Calculated properties

formula, space group, system, functional, remark, result, expt.
Hf5TaRu6, Immm, "(001) face, 13.6 Å thick layer", GGA-PBEsol, -, γ_surf 2.3 J/m2, -
BaY2S3, C2/m, -, WC, -, density of electronic states g(E) within roughly 0.4 eV on either side of the Fermi level 0.377 states/eV per atom, -
Hf2TiSi2, P4/mbm, -, LDA, -, density of electronic states g(E) within roughly 0.4 eV on either side of the Fermi level 0.801 states/eV per atom, -
ScTe, Cmcm, -, OFR2, -, density of electronic states g(E) within roughly 0.4 eV on either side of the Fermi level 0.690 states/eV per atom, -
wurtzite gallium arsenide, P63mc, "point defect Rh(Ga), 1/24 substitution", r²SCAN+D3(BJ)-ATM, doubtful, calculated widest gap in the density of states around E_F 0.388 eV, "undoped GaAs (phase not stated): band gap = 1.42 eV (298 K, direct, high purity)"
UCuBi2, P4/nmm, -, LDA, not the ground state, density of electronic states g(E) within roughly 0.2 eV on either side of the Fermi level 2.481 states/eV per atom; spin polarization near the Fermi level 85.87 %; maximum site-projected spin moment 2.112 Bohr magnetons, -
ZrMnRh2, P4/mmm, "neutral point defect Vac(Rh), 32-atom simulation cell", GGA-PBEsol, not the ground state; doubtful: the result may have an error that comes from the set-up or the analysis, maximum site-projected spin moment 3.803 Bohr magnetons, -
MgHg4Zn3S8, P3m1, "neutral Zn-on-Hg antisite (site 2 of 4), 48-atom cell", r²SCAN, -, average displacement of first-nearest-neighbor atoms away from the defect site -0.190 Å; displacement d_max of the most displaced host atom 0.249 Å, -
Ag3Al5, P2/m, "neutral Al vacancy (next to 3 Ag and 9 Al), 32-atom cell, Ag-rich", r²SCAN, -, formation enthalpy 0.8 eV, -
LaTa6Sn6, P6/mmm, -, HSE, -, density of electronic states g(E) within roughly 0.4 eV on either side of the Fermi level 0.259 states/eV per atom, -
SrRh3Zn2, P6/mmm, -, PET-OMat-S (machine-learned potential), -, stiffness matrix element C44 53.06 GPa; Poisson's ratio (Hill) 0.295; longitudinal sound speed in the polycrystalline material 4.737 km/s; polycrystalline shear wave velocity 2.553 km/s; θ_D from the mean sound velocity 324.3 K, -
Ba2Se3, P-1, "(010) face, 4.9 Å thick layer", r²SCAN+SOC, -, calculated bandgap energy 2.3 eV, -
Mg3Si2, P43212, "(100) face, 5.2 Å thick layer", MS-PBEl, -, calculated bandgap energy 0.0 eV, -
brownmillerite dicalcium aluminate, -, "point defect Mo(Al) (6-fold site), 1/8 substitution", HSE, doubtful: two programs disagree under PBEsol, maximum site-projected spin moment 1.810 Bohr magnetons, -
TaNbVW, -, "(110)-cut slab, roughly 11 angstroms thick", HSE, -, density of electronic states g(E) within roughly 0.2 eV on either side of the Fermi level 0.889 states/eV per atom, -
Co3Ga2Al2, R-3m, "(0001) face, 6.4 Å thick layer", HISS, -, density of electronic states g(E) within roughly 0.2 eV on either side of the Fermi level 0.542 states/eV per atom, -